First-principles data

In2SeS, ultrathin sheet; DFT (PBEsol) (remark: doubtful); electron affinity 4.8 eV
SnS, sheet; DFT (LDA); electron affinity 3.4 eV
InGaS2, ultrathin sheet, on the lattice of InGaSe2; PBE+SOC (remark: doubtful); electron affinity 4.8 eV
VOBrI, ultrathin sheet; DFT (PBEsol); electron affinity 5.1 eV
Ge2SSe, sheet; DFT (PBEsol); electron affinity 3.4 eV
HgNiCl4, ultrathin sheet; hybrid DFT (HSE06); electron affinity 4.4 eV
BiSbTe3, ultrathin sheet, -0.75% uniaxial strain in its plane, at right angles to a shortest lattice vector; TPSS; electron affinity 4.2 eV
tungsten telluride (WTe2), ultrathin sheet; DFT (PBEsol); electron affinity 3.5 eV
cuprous bromide (CuBr), ultrathin sheet, on the lattice of CuI; hybrid DFT (HSE06); electron affinity 3.2 eV
GeSb2SeTe3, sheet, +2% biaxial strain in its plane; HSE06@PBE (remark: doubtful); electron affinity 4.0 eV
Bi2Te3, sheet; DFT (PBE); electron affinity 4.5 eV
Sn2ZrS6, ultrathin sheet; DFT (PBE); electron affinity 6.0 eV
TlI, sheet, +3% biaxial strain in its plane; DFT (PBEsol); electron affinity 2.8 eV
tin(IV) sulfide (SnS2), ultrathin sheet; HSE06@PBE; electron affinity 5.0 eV
Mg2SnBr6, ultrathin sheet; DFT (PBEsol); electron affinity 3.4 eV
Sn3V2O8, sheet; r²SCAN+rVV10; electron affinity 3.5 eV